| crystal | system | functional | normal component of the Ga(OH) kinetic energy after 139.3 fs [eV] |
|---|---|---|---|
| GaN(10-10) fully terminated with OH on the top Ga atoms and H on the top N atoms, one per atom | recoil ejection of Ga(OH) from the surface, single trajectory, recoil energy 12.06 eV, whole Ga(OH) group kicked along the outward surface normal, 3 Ga–N bonds to the surface, group's Ga atom 2.15 Å below the topmost atom, 0.99 nm² cell, 0 K | r2SCAN molecular dynamics | 0.89 |